DFT results

formula  space group  system  functional  result
BAl2N3  #156  -  MACE-MPA-0 (machine-learned potential)  shear modulus (Hill average) 95.60 GPa; Young's modulus (Hill average) 250.2 GPa; elastic constant C11 338.2 GPa; elastic constant C12 199.2 GPa; elastic constant C13 89.98 GPa; elastic constant C33 529.2 GPa
Al2PAs  R3m  on the lattice of Ga2PAs  PET-OMat-S+D3(BJ) (machine-learned potential)  shear modulus (Hill average) 42.67 GPa; Young's modulus (Hill average) 108.7 GPa; elastic constant C11 145.9 GPa; elastic constant C12 52.05 GPa; elastic constant C13 42.77 GPa; elastic constant C33 154.8 GPa
Nb3Al3N8  #166  -  PET-OMAD-S (machine-learned potential)  shear modulus (Hill average) 76.43 GPa; Young's modulus (Hill average) 205.1 GPa; elastic constant C11 335.6 GPa; elastic constant C12 220.4 GPa; elastic constant C13 91.54 GPa; elastic constant C33 461.9 GPa
ZnHg2MgSe4  #25  -  DFT (PBEsol)  shear modulus (Hill average) 16.63 GPa; Young's modulus (Hill average) 45.20 GPa; Poisson's ratio (Hill average) 0.359; longitudinal speed of sound in a polycrystal 3.458 km/s; transverse speed of sound in a polycrystal 1.624 km/s; elastic Debye temperature 182.4 K
CdZn4S5  R3m  -  PET-OMAD-S (machine-learned potential)  shear modulus (Hill average) 28.91 GPa; Young's modulus (Hill average) 76.40 GPa; Poisson's ratio (Hill average) 0.322; longitudinal speed of sound in a polycrystal 5.009 km/s; transverse speed of sound in a polycrystal 2.569 km/s; elastic Debye temperature 314.3 K
LaMg4NaP4  #10  -  PET-OMat-S+D3(BJ) (machine-learned potential)  shear modulus (Hill average) 38.39 GPa; Young's modulus (Hill average) 94.34 GPa
W2MoS9  Cmmm  -  PET-OMAD-S (machine-learned potential)  shear modulus (Hill average) 35.10 GPa; Young's modulus (Hill average) 90.86 GPa; Poisson's ratio (Hill average) 0.294; longitudinal speed of sound in a polycrystal 5.588 km/s; transverse speed of sound in a polycrystal 3.017 km/s; elastic Debye temperature 334.2 K
AlCuMn6C2  #123  -  PET-OMat-S (machine-learned potential)  shear modulus (Hill average) 75.91 GPa; Young's modulus (Hill average) 190.8 GPa; elastic constant C11 285.3 GPa; elastic constant C12 60.24 GPa; elastic constant C13 59.42 GPa; elastic constant C33 248.7 GPa